First-principles data

layered hexagonal (held flat) BeO with Mg on 41.7% of the cation sites, stress-free, one quasi-random Be28Mg20O48 cell by r2SCAN+rVV10 => effective coordination number of beryllium 3.2, average first-shell bond length of Be 1.624 Å, effective coordination number of magnesium 4.5, average first-shell bond length of Mg 1.979 Å, effective coordination number of oxygen 2.6, average first-shell bond length of O 1.673 Å
polar orthorhombic (Pca21) ZrO2 with Be on 3.12% of the cation sites and compensating vacancies on 1.56% of the O sites, clamped to the polar phase's (111) plane at +2% biaxial strain, in its own lowest orientation, one quasi-random Zr31BeO63 cell by r2SCAN+rVV10 => effective coordination number of beryllium 3.0, average first-shell bond length of Be 1.560 Å, effective coordination number of zirconium 6.5, average first-shell bond length of Zr 2.144 Å, effective coordination number of oxygen 3.2, average first-shell bond length of O 2.119 Å